{"compound": "bare C54 TiSi₂(001) surface", "system": "acetylacetone (enol) adsorbed, 1.57 nm² cell", "method": "r2SCAN+rVV10", "remark": "the slab has a lower form", "change in the cell's dipole moment on adsorption (positive if its positive end points outward) [e Å]": 0.40, "change in work function on adsorption [eV]": -0.47, "zero-point correction to the adsorption energy [eV]": 0.00, "harmonic entropy of adsorption (250 °C, 1 bar) [J/(mol K)]": -204}
{"compound": "Pca2₁ Hf₀.₅Zr₀.₅O₂ with 6.25% La on cation sites, compensated by vacancies on 1.56% of O sites", "system": "(111) film at +1% biaxial strain, one quasi-random Hf15Zr15La2O63 cell, single domain, axis 1 the long one and 3 along the polarization as counted from fluorite", "method": "DFT-r2SCAN", "remark": "not checked against measurements", "piezoelectric constant d33,f of a clamped film (along its normal) [pm/V]": -2.99}